DFT results

Task: estimate the PET-OMat-S (machine-learned potential) result for orthorhombic manganese mercury sulfide Mn2HgS3 (space group Imm2, #44) (remark: without LO-TO splitting).
Answer: top optical phonon 287 cm⁻¹

Task: estimate the LAK result for the orthorhombic Ag2SO4(001) surface (film thickness 6.1 Å) (remark: doubtful: it includes the strain energy of another functional's geometry).
Answer: surface energy 0.55 J/m²